Computed values

I-42d CuGaS2(110) on F-43m ZnS(110) by r2SCAN+rVV10 with dielectric-dependent hybrid r2SCAN band edges (remark: this method missed its lab check) → barrier height for electrons going from ZnS to CuGaS2 -0.43 eV
cubic CdS(100)/cubic InP(100) stack, fit 2 by HSE06 (remark: this method missed its lab check) → barrier height for electrons going from InP to CdS 0.09 eV; vs expt.: the interface of CdS with InP: conduction band offset 0.56 eV (InP's edge is the higher)
cubic AlP(100)/cubic GaP(100) stack, fit 2 by HSE06 (remark: this method missed its lab check) → barrier height for electrons going from GaP to AlP -0.56 eV
tetragonal CuGaS2(110)/tetragonal CuAlS2(110) stack by r2SCAN+rVV10 with dielectric-dependent hybrid r2SCAN band edges (remark: this method missed its lab check) → barrier height for electrons going from CuAlS2 to CuGaS2 -0.73 eV
zinc-blende ZnTe(100)/cubic CdS(100) stack, fit 2 by r2SCAN+rVV10 (remark: this method missed its lab check) → barrier height for electrons going from CdS to ZnTe 1.37 eV
cubic InP(110)/cubic ZnSe(110) stack by HSE06 (remark: this method missed its lab check) → barrier height for electrons going from ZnSe to InP -0.33 eV
chalcopyrite CuInTe2(110)/zinc-blende AlSb(110) stack by HSE06 (remark: this method missed its lab check) → barrier height for electrons going from AlSb to CuInTe2 -0.71 eV
cubic GaSb(100)/zinc-blende ZnTe(100) stack, fit 2 by r2SCAN+rVV10 with dielectric-dependent hybrid r2SCAN band edges (remark: this method missed its lab check) → barrier height for electrons going from ZnTe to GaSb -1.10 eV; vs expt.: the interface of GaSb with ZnTe: conduction band offset 1.25 eV (in size, crystalline ZnTe on GaSb(110), photoemission)
F-43m CdSe(110) on I-42d CuInTe2(110) by r2SCAN+rVV10 (remark: this method missed its lab check) → barrier height for electrons going from CuInTe2 to CdSe -0.58 eV
cubic InSb(110)/cubic CdTe(110) stack by r2SCAN+rVV10 with dielectric-dependent hybrid r2SCAN band edges (remark: this method missed its lab check) → barrier height for electrons going from CdTe to InSb -0.63 eV
cubic GaAs(110)/cubic Ge(110) stack by HSE06 (remark: this method missed its lab check) → barrier height for electrons going from Ge to GaAs 0.04 eV; vs expt.: the interface of Ge with GaAs: conduction band offset 0.27 eV (GaAs's edge is the higher)
tetragonal CuGaTe2(110)/chalcopyrite CuInTe2(110) stack by r2SCAN+rVV10 with HSE06 band edges (remark: this method missed its lab check) → barrier height for electrons going from CuInTe2 to CuGaTe2 0.42 eV
cubic Si(110)/cubic GaP(110) stack by HSE06 (remark: this method missed its lab check) → barrier height for electrons going from GaP to Si -0.70 eV; vs expt.: the interface of GaP with Si: conduction band offset 0.1 eV (in size, film, (111) face, MBE-grown Si/GaP(111) heterojunction, C-V profiling)
zinc-blende ZnTe(100)/cubic CdSe(100) stack, fit 3 by HSE06 (remark: this method missed its lab check) → barrier height for electrons going from CdSe to ZnTe 1.55 eV; vs expt.: the interface of ZnTe with CdSe (zincblende): conduction band offset 1.22 eV (in size, film, type II alignment, x-ray photoelectron spectroscopy)
I-42d CuInS2(110) on F-43m ZnSe(110) by r2SCAN+rVV10 with dielectric-dependent hybrid r2SCAN band edges (remark: this method missed its lab check) → barrier height for electrons going from ZnSe to CuInS2 -0.88 eV
F-43m InAs(100) on F-43m InP(100), fit 2 by HSE06 (remark: this method missed its lab check) → barrier height for electrons going from InP to InAs -0.71 eV; vs expt.: the interface of InP with InAs: conduction band offset 0.5 eV (InP's edge is the higher)
zinc-blende BeTe(110)/cubic Ge(110) stack by r2SCAN+rVV10 with dielectric-dependent hybrid r2SCAN band edges (remark: this method missed its lab check) → barrier height for electrons going from Ge to BeTe 0.92 eV
cubic ZnSe(110)/cubic ZnS(110) stack by r2SCAN+rVV10 with HSE06 band edges (remark: this method missed its lab check) → barrier height for electrons going from ZnS to ZnSe -0.36 eV
F-43m InAs(100) on F-43m GaSb(100), fit 2 by r2SCAN+rVV10 (remark: this method missed its lab check) → barrier height for electrons going from GaSb to InAs -0.86 eV; vs expt.: the interface of InAs with GaSb: conduction band offset 0.88 eV (GaSb's edge is the higher, 300 K)
cubic Ge(110)/cubic InP(110) stack by HSE06 (remark: this method missed its lab check) → barrier height for electrons going from InP to Ge 0.16 eV; vs expt.: the interface of Ge with InP: conduction band offset 0.04 eV (Ge's edge is the higher, (110) face, amorphous Ge on InP(110), photoemission)
I-42d CuGaTe2(110) on F-43m AlSb(110) by r2SCAN+rVV10 with dielectric-dependent hybrid r2SCAN band edges (remark: this method missed its lab check) → barrier height for electrons going from AlSb to CuGaTe2 -0.35 eV
cubic InAs(110)/chalcopyrite CuInTe2(110) stack by r2SCAN+rVV10 (remark: this method missed its lab check) → barrier height for electrons going from CuInTe2 to InAs -0.75 eV
cubic Si(110)/cubic AlP(110) stack by HSE06 (remark: this method missed its lab check) → barrier height for electrons going from AlP to Si -0.04 eV
F-43m ZnTe(110) on F-43m InP(110) by r2SCAN+rVV10 (remark: this method missed its lab check) → barrier height for electrons going from InP to ZnTe 0.89 eV
Fm-3m MgO(100) on P42/mnm TiO2(100) by HSE06 (remark: this method missed its lab check) → barrier height for electrons going from TiO2 to MgO 3.03 eV
tetragonal CuGaTe2(110)/zinc-blende ZnTe(110) stack by r2SCAN+rVV10 with dielectric-dependent hybrid r2SCAN band edges (remark: this method missed its lab check) → barrier height for electrons going from ZnTe to CuGaTe2 -0.55 eV
cubic CdSe(100)/cubic InAs(100) stack, fit 3 by r2SCAN+rVV10 with HSE06 band edges (remark: this method missed its lab check) → barrier height for electrons going from InAs to CdSe 0.56 eV
cubic GaP(110)/cubic ZnSe(110) stack by HSE06 (remark: this method missed its lab check) → barrier height for electrons going from ZnSe to GaP 0.26 eV
F-43m AlAs(100) on F-43m BeTe(100), fit 2 by HSE06 (remark: this method missed its lab check) → barrier height for electrons going from BeTe to AlAs -1.08 eV
tetragonal CuInS2(110)/cubic AlAs(110) stack by r2SCAN+rVV10 with HSE06 band edges (remark: this method missed its lab check) → barrier height for electrons going from AlAs to CuInS2 -0.89 eV
F-43m BP(100) on F-43m GaN(100), fit 2 by HSE06 (remark: this method missed its lab check) → barrier height for electrons going from GaN to BP 1.11 eV
cubic InAs(100)/cubic CdS(100) stack, fit 2 by HSE06 (remark: this method missed its lab check) → barrier height for electrons going from CdS to InAs -0.67 eV